compound  symmetry  system  theory  remark  result
ordered In0.5Ga0.5Se  -  neutral Se vacancy (V(Se)) (next to 3 Ga) in a sheet, under +2% of biaxial strain in its plane, 36-atom cell  HSE06@PBE  -  calculated widest gap near the Fermi level 0.864 eV; calculated gap between filled and empty levels 0.864 eV
BaMg2Bi2  P-3m1  substitutional Te on the Bi site (Te(Bi)), 1 in 12  PBEsol  -  substitution energy -0.50 eV
ordered K0.5Na0.5Au  P4/mmm  (110) surface, 10.7 Å film  RPBE  -  density of states within about 0.2 eV of the Fermi level 0.202 states/eV per atom
BaGa4Sn  P3m1  (11-20) surface, 9.5 Å film  PBEsol  -  surface energy 0.62 J/m2
SC16 GaAs  Pa-3  -  rSCAN  -  calculated gap between filled and empty levels 0.000 eV
ordered In0.625Ga0.25Al0.125Sb  Amm2  neutral Li interstitial defect (Li(i)), 32-atom cell, from the pure elements  r2SCAN+D3(BJ)-ATM  doubtful: it includes the strain energy of another functional's geometry  formation energy -0.23 eV
NbW2SnS8  P-6m2  substitutional Se on the S site (Se(S)) (site 2 of 4), 1 in 24  GFN1-xTB (tight binding)  doubtful: it relaxed to a cell whose proportions differ from the given one's by over 8%  density of states within about 0.4 eV of the Fermi level 0.286 states/eV per atom
ullmannite nickel antimony sulfide  -  (001) surface, 11.9 Å film  PBE  -  mean distance to the nearest neighbour 2.392 Å; distance between the film's outermost nuclei 10.56 Å; shortest distance between two atoms 2.286 Å